First-principles data

Within r2SCAN meta-GGA, CuAl2-type AgIn2 (remark: not checked against measurements) is found to have a ballistic conductance per unit area across the (001) plane of 0.807 ×10¹⁵ S/m², a ballistic conductance per unit area across the (100) plane of 0.799 ×10¹⁵ S/m², a ballistic conductance per unit area across the (110) plane of 0.737 ×10¹⁵ S/m², a ballistic conductance per unit area across the (101) plane of 0.771 ×10¹⁵ S/m², a ballistic conductance per unit area across the (111) plane of 0.788 ×10¹⁵ S/m² and a ballistic conductance per area, mean over all planes of 0.782 ×10¹⁵ S/m².
NbNiAs [Pnma] (r2SCAN-optimized geometry with lattice parameters b < a < c) was studied in LAK, where its ballistic conductance per unit area across the (111) plane equals 0.153 ×10¹⁵ S/m².
Within r2SCAN meta-GGA, LiLaGe2 [Pnma] (r2SCAN structure, axes b < a < c) is found to have a ballistic conductance per unit area across the (111) plane of 0.195 ×10¹⁵ S/m².
Within r2SCAN meta-GGA, Nb4CoSi [P4/mcc] (r2SCAN-optimized geometry) is found to have a ballistic conductance per unit area across the (001) plane of 0.519 ×10¹⁵ S/m², a ballistic conductance per unit area across the (100) plane of 0.420 ×10¹⁵ S/m², a ballistic conductance per unit area across the (110) plane of 0.424 ×10¹⁵ S/m², a ballistic conductance per unit area across the (101) plane of 0.489 ×10¹⁵ S/m² and a ballistic conductance per unit area across the (111) plane of 0.476 ×10¹⁵ S/m².
Within LAK, CsCl-type ScPd (remark: not checked against measurements) is found to have a ballistic conductance per unit area across the (001) plane of 0.841 ×10¹⁵ S/m², a ballistic conductance per unit area across the (110) plane of 0.962 ×10¹⁵ S/m², a ballistic conductance per unit area across the (111) plane of 1.02 ×10¹⁵ S/m² and a ballistic conductance per area, mean over all planes of 0.957 ×10¹⁵ S/m².
Ru2NbAl [Fm-3m] was studied in RPBE (remark: not checked against measurements; it has a gap in HSE06, so may be no metal), where its ballistic conductance per unit area across the (001) plane equals 0.0594 ×10¹⁵ S/m², its ballistic conductance per unit area across the (110) plane equals 0.0621 ×10¹⁵ S/m², its ballistic conductance per unit area across the (111) plane equals 0.0631 ×10¹⁵ S/m² and its ballistic conductance per area, mean over all planes equals 0.0617 ×10¹⁵ S/m².
Within r2SCAN with spin–orbit coupling, La5RuPb3 [P6_3/mcm] (r2SCAN-optimized geometry) is found to have a ballistic conductance per unit area across the (0001) plane of 0.237 ×10¹⁵ S/m², a ballistic conductance per unit area across the (10-10) plane of 0.107 ×10¹⁵ S/m², a ballistic conductance per unit area across the (11-20) plane of 0.109 ×10¹⁵ S/m² and a ballistic conductance per unit area across the (10-11) plane of 0.192 ×10¹⁵ S/m².
HfMoSi [Pnma] (r2SCAN-optimized geometry with lattice parameters b < a < c) was studied in r2SCAN meta-GGA, where its ballistic conductance per unit area across the (001) plane equals 0.351 ×10¹⁵ S/m², its ballistic conductance per unit area across the (100) plane equals 0.361 ×10¹⁵ S/m², its ballistic conductance per unit area across the (010) plane equals 0.316 ×10¹⁵ S/m², its ballistic conductance per unit area across the (110) plane equals 0.333 ×10¹⁵ S/m², its ballistic conductance per unit area across the (101) plane equals 0.354 ×10¹⁵ S/m² and its ballistic conductance per unit area across the (011) plane equals 0.318 ×10¹⁵ S/m².